Computed values

Within MACE-MPA-0 (machine-learned potential), Cl substituting for Se (site 2 of 2) in Sc4Se3S (Cmmm) (1 in 12) is found to have a substitution energy E_sub of 0.86 eV.